Calculations on Ge2TiSiO8 (Pmmm) with TPSS (remark: doubtful: it includes the strain energy of another functional's geometry) yield a ΔHf of -2.3 eV per atom.
With SOGGA, we obtain for ZnPbS2 (P4/mmm) a ΔHf of -0.3 eV per atom.
Calculations on PtTiGe2 (Pmc21) (under uniaxial strain of +1.5% in the [010] direction) with r²SCAN yield a DOS near EF (about ±0.2 eV) of 0.537 states/eV per atom.
Calculations on Sb3S4 (R-3m) with r2SCAN+rVV10 (remark: doubtful: the cell is unstable against strain in DFT) yield an elastic stiffness coefficient c11 of 24.24 GPa, an elastic stiffness coefficient c12 of 102.9 GPa, an elastic stiffness coefficient c13 of 26.46 GPa, an elastic stiffness coefficient c33 of 33.86 GPa and an elastic stiffness coefficient c44 of 2.29 GPa.
With MACE-MPA-0 (machine-learned potential), we obtain for Ga4B3As7 (R3) a lowest zone-centre optic mode frequency (negative when imaginary) of 77.21 cm-1.
With rev-vdW-DF2, we obtain for H2Ca2O3 (P-3m1) (under uniaxial strain of -0.8% in the [11-20] direction) (remark: doubtful) a harmonic average of the effective mass of holes over crystal directions of 1.521 m_0.
With revTPSS, we obtain for ZrTiO4 (I41md) (at 12 GPa) a mean atomic volume of 11 Å³/atom.
With r²SCAN, we obtain for TaNb2VN4 (Pmm2) (at 3 GPa) (remark: without LO-TO splitting) a highest-frequency Γ mode without LO–TO splitting of 670 cm-1.
Calculations on C2N2O6S2 (C2/c) (4.5 GPa) with r2SCAN+D3(BJ)-ATM yield a mean atomic volume of 11 Å³/atom.
Calculations on In3ScSe4Te2 (Cm) with rev-vdW-DF2 yield a mass per unit volume of 5.428 g/cc, an average nearest-neighbour interatomic distance of 2.692 Å, an a-axis length of 19.73 Å, a unit cell dimension b of 4.141 Å, a lattice parameter c of 7.232 Å and a β (conventional cell) of 96.03 °.
Calculations on AlSnGaNi2 (P2/m) with HISS yield a DOS near EF (about ±0.4 eV) of 0.169 states/eV per atom.
With r²SCAN, we obtain for Pt8Mg (I4/mmm) a ΔHf of -0.3 eV per atom.
With HSE12s, we obtain for SnCuPtSc (F-43m) (in the ScPtCuGa lattice) a calculated Eg of 0.0 eV.
With r2SCAN+rVV10, we obtain for YLuTa2N4O2 (Fmm2) (on the lattice of LaLuTa2N4O2) a median ħω of optical transitions of 5.007 eV.
Calculations on Mo2TaSi2C5 (P3m1) with HSE06 (remark: doubtful: it includes the strain energy of another functional's geometry) yield a ΔHf of 0.2 eV per atom.
With HSE12, we obtain for PtTaSi (Pnma) (+1.5% equibiaxial strain in (001), other strain components zero) a DOS near EF (about ±0.4 eV) of 0.356 states/eV per atom, a strain energy of 10.77 meV atom⁻¹ and a mean biaxial stress (tension positive) of 7.482 GPa.
With r²SCAN, we obtain for BiSr2PO6 (Cmc21) a mean atomic volume of 16 Å³/atom.
With rVV10, we obtain for C20H18 (C2) an effective mass of electrons of 3.17 m_0.
Calculations on RuPrNaH6 (F-43m) with GAM yield a DOS near EF (about ±0.4 eV) of 0.856 states/eV per atom, a spin polarization ratio near the Fermi energy of 96.98 % and a largest on-site spin moment of 2.178 μB.
With BEEF-vdW, we obtain for ScCoGa5 (P4/mmm) a mean atomic volume of 16 Å³/atom.
Calculations on Ni2MnAs (P4/mmm) ((001) in-plane biaxial strain of -0.8%) with PET-OMat-S (machine-learned potential) yield a strain energy of 0.703 meV atom⁻¹ and a mean biaxial stress (tension positive) of -1.158 GPa.
Calculations on Ru2La2MgLiSi4 (C222) ((001) in-plane biaxial strain of -1.5%) with LDA yield a calculated Eg of 0.0 eV.
Calculations on InNbTaGe (P-3m1) with LDA yield a DOS near EF (about ±0.2 eV) of 0.719 states/eV per atom.
Calculations on MoPb3O6 (C2/m) with EV93 yield an effective mass of electrons of 0.77 m_0.
With r²SCAN, we obtain for SrRb2F2I2 (I4/mmm) (in the Rb2CaF2I2 lattice) a B0 of 30 GPa.
Calculations on Lu2Te3 (R-3m) with HSE06+D3(BJ) yield a calculated Eg of 1.6 eV.
Calculations on BeO (P42/mnm) (+3% biaxial strain in the (100) plane) with Tersoff (force field) yield a strain energy of 20.10 meV atom⁻¹ and a mean biaxial stress (tension positive) of 12.85 GPa.
Calculations on SnSi5C6 (P-4m2) with GGA-PBEsol yield a calculated Eg (direct) of 1.047 eV.
Calculations on NaAcPb2S4 (Cccm) with r2SCANh (remark: doubtful: it includes the strain energy of another functional's geometry) yield an energy relative to the I4/mmm ordering of 18.11 meV atom⁻¹.
Calculations on cubic Laves phase Al2Er with SevenNet-0 (machine-learned potential) yield a mean atomic volume of 20 Å³/atom.
With HSE06, we obtain for WRuCu (I4mm) (on the lattice of NbRuCu) a calculated Eg of 0.0 eV.
Calculations on Ga2Ti2Fe (P4/mbm) ((001) in-plane biaxial strain of +1.5%) with GGA-PBEsol (remark: doubtful) yield a strain energy of 4.202 meV atom⁻¹.